Simulation summary

## YB3O6 in Ibam, orthorhombic, -2.4% equibiaxial strain in (100)
PET-OMat-S (machine-learned potential) results
E_strain: 14.71 meV per atom
average of the two in-plane principal stresses (tension taken as positive): -10.22 GPa

## TiMoCoAu in P4mm, tetragonal, +1.6% equibiaxial strain in (001)
PET-OMAD-S (machine-learned potential) results
E_strain: 7.227 meV per atom
average of the two in-plane principal stresses (tension taken as positive): 5.023 GPa

## ordered Hf0.5Ti0.5CuGe in I4mm, tetragonal, +2.4% equibiaxial strain in (110)
SevenNet-0 (machine-learned potential) results
E_strain: 10.04 meV per atom
average of the two in-plane principal stresses (tension taken as positive): 4.200 GPa

## YFe3 in R-3m, +1% biaxial strain in the (0001) plane
PET-OMat-S (machine-learned potential) results
E_strain: 1.513 meV per atom
average of the two in-plane principal stresses (tension taken as positive): 1.611 GPa

## SnSiC2 in P3m1, +1.5% uniaxial strain along [1-100]
PET-MAD-S 1.6 (machine-learned potential) results
E_strain: 2.713 meV per atom
σ_uniaxial (tensile > 0): 4.407 GPa

## ordered Sn0.75Si0.25 in P3m1, trigonal, -3% biaxial strain in (0001), no Poisson relaxation
SevenNet-0 (machine-learned potential) results
E_strain: 19.05 meV per atom
average of the two in-plane principal stresses (tension taken as positive): -3.436 GPa

## cubic BaTiO3 in Pm-3m, cubic, +4.5% strain along the [001] axis, no transverse cell relaxation
rigid-ion Morse (force field) results
E_strain: 15.95 meV per atom
σ_uniaxial (tensile > 0): 8.239 GPa

## CaSn3Se2S2 in P4/mmm, tetragonal, +2% biaxial strain in (001), no Poisson relaxation
r2SCAN meta-GGA results
E_strain: 8.958 meV per atom
average of the two in-plane principal stresses (tension taken as positive): 2.630 GPa

## ordered In0.5Al0.5P0.5As0.5 in P3m1, trigonal, +1% biaxial strain in (0001), no Poisson relaxation
SevenNet-0+D3(BJ) (machine-learned potential) results
E_strain: 2.264 meV per atom
average of the two in-plane principal stresses (tension taken as positive): 1.472 GPa

## ordered BaZr0.5Ti0.5O3 in Fm-3m, cubic, -1.6% equibiaxial strain in (110)
SevenNet-l3i5+D3(BJ) (machine-learned potential) results
E_strain: 7.369 meV per atom
average of the two in-plane principal stresses (tension taken as positive): -5.427 GPa

## HfTi3O8 in Cmmm, -1.5% uniaxial strain along [010]
GFN1-xTB (tight binding) results
E_strain: 1.814 meV per atom
σ_uniaxial (tensile > 0): -4.069 GPa

## TiSiO4 in F-43m, +1.5% biaxial strain in the (001) plane, other dimensions held
LAK results
E_strain: 6.255 meV per atom
average of the two in-plane principal stresses (tension taken as positive): 3.629 GPa